bare β-Si3N4(0001), reaction ZrCl4 → ZrCl3* + Cl* (dissociative adsorption), cell area 1.50 nm²
functional: r2SCAN+rVV10
remark: other bonds change too
saddle-point distance R(Zr···N) of the bond formed in the reaction: 2.20 Å
saddle-point distance R(Cl···Si) of the bond formed in the reaction: 2.65 Å
saddle-point distance R(Zr···Cl) of the bond broken in the reaction: 4.03 Å

MoO(acac)* → Mo(acac)* + O* on the Mo(110) surface, acac: acetylacetonate
functional: rev-vdW-DF2
ν‡ (magnitude of the imaginary frequency, fixed slab): 250 cm-1
ZPE correction to E_a,fwd: -0.03 eV

gaseous GaCl2(NMe2), name: dichloro(dimethylamido)gallium
functional: binary-encounter-Bethe (BEB) theory on G0W0 levels//ωB97X-D3(BJ)
remark: not checked against measurements
total electron-impact ionization cross section at 10 eV: 0.116 Å²
total electron-impact ionization cross section at 12 eV: 0.444 Å²
total electron-impact ionization cross section at 15 eV: 2.34 Å²
total electron-impact ionization cross section at 20 eV: 6.38 Å²
total electron-impact ionization cross section at 30 eV: 12.0 Å²
total electron-impact ionization cross section at 50 eV: 16.5 Å²

HfN (Fm-3m), C bound to the Hf vacancy, C (1 N neighbours), off-lattice host N, energy incl. vacancy formation, C delivered from CH4 with H2 released, μ_Hf = pure Hf
functional: RPBE on rescaled r2SCAN geometries
remark: not checked against measurements
E_sol (no ZPE): 5.75 eV
E_sol incl. r2SCAN ZPE: 5.25 eV

cubic BN, H–Mg complex (H_i–Mg_B), charge state 0
functional: r2SCAN
remark: such values missed their lab check, which had only other elements
initial-state contribution to the B 1s XPS binding-energy shift from the pristine crystal, averaged over 3 atoms 1.7 Å from the defect centre: 0.67 eV
initial-state B 1s core-level shift ΔE_B with respect to the perfect crystal for the atom at 3.0 Å from the defect centre: -0.17 eV
initial-state contribution to the B 1s XPS binding-energy shift from the pristine crystal, averaged over 3 atoms 3.1 Å from the defect centre: 0.40 eV

amorphous InGaZnO_x (In/Ga/Zn molar ratio 2/3/1), Ga atom (with a share of the trapped electrons; neighbours O at 1.87, 1.89 and 1.93 Å; nearest metal In at 2.69 Å; 1.6 Å from the defect) at an O vacancy (charge 0; the missing O was bonded to 1 In and 2 Ga; nearest metals Ga at 1.6 Å, In at 1.7 Å, Ga at 2.8 Å, Ga at 3.2 Å and Ga at 3.6 Å)
functional: r2SCAN
remark: not checked against measurements; a learned potential made the glass; includes a lasting rearrangement of the glass; with the core hole its sign may differ
ΔE_B(Ga 1s, initial state) with respect to the pristine-film Ga average: 0.23 eV
ΔE_B(Ga 1s, initial state) with respect to the same site in the defect-free cell: 0.14 eV

WC (P-6m2), P bound to the W vacancy, P adjacent to 3 C and 1 W, including the cost of creating the vacancy, PH3 as P source with H2 as by-product, elemental reservoir for the removed W
functional: RPBE on rescaled r2SCAN geometries
remark: not checked against measurements
E_sol (no ZPE): 5.54 eV
E_sol incl. r2SCAN ZPE: 5.36 eV

atomic F on the Ru/Si-terminated CsCl-type RuSi(110) surface, the most weakly bound atom of an adsorbed layer of 9.6 F atoms/nm² (7 per cell), with the others left on the surface, most stable site
functional: rev-vdW-DF2
remark: metastable, as a structure with another adatom moved lies lower
Δr_max of the host atoms (due to all F in the cell): 0.74 Å
lattice distortion energy of the host per cell, induced by all F atoms together: 3.51 eV

4H-SiC (P63mc), N on C's site next to interstitial H, in its lowest form at each charge
functional: DD-r2SCAN
remark: the pair may not be bound; not checked against measurements
V_rel (q = +2, E_F = VBM): -0.2 Å³
relaxation volume in charge state +2 with the Fermi level at the conduction band minimum: 0.8 Å³
formation energy shift per percent of tensile biaxial (001) strain, q = +2, at E_F = E_V: -58 meV/%
dE_f/dε for uniaxial stress ∥ [100] (ε > 0 in tension, q = +2, E_F = E_VBM, min. over orientations): -63 meV/%
maximum strain derivative of the defect formation energy over orientations, uniaxial tension along [100], charge state +2, Fermi level at the VBM: 0 meV/%

ruthenium(0001) carrying a quarter monolayer of oxygen in hcp hollows, (2×2), band of the umbrella of CH3 bonded to Al and Ru (one mode per cell) at the reacting site after the step AlMe3 → AlMe2* + Me*, 1.0 nm² surface cell
functional: rev-vdW-DF2
remark: such values missed their lab check in r2SCAN+rVV10; the product may have lower forms
harmonic frequency: 1186 cm-1

monoclinic Ga2O3, Li–Zn complex (Li_i–Zn_Ga), charge +1, spin 1/2, on the Ga site with 4 O at a mean 1.84 Å, about C1 symmetry, nucleus: O with 3 Ga at 1.88 to 2.03 Å, 2.31 Å from the atom with the most spin
functional: r2SCAN on HSE06 geometries
C_Q(¹⁷O): -0.96 MHz
Voronoi spin population of the atom: 0.325 electrons

zinc-blende GaAs (F-43m), Bi on Ga's site, net spin 0 μB at charge +2 and 1 μB at charge +1
functional: DD-r2SCAN
remark: such values missed their lab check
vertical emission energy for recombination of a conduction band electron with the defect in charge state +2: 0.96 eV
vertical optical ionization energy, electron to the conduction band, initial charge state +1: 1.21 eV
vertical luminescence energy for valence-band hole capture, initial defect charge +1: 0.13 eV
optical ionization energy (vertical) for hole detrapping from charge +2: 0.39 eV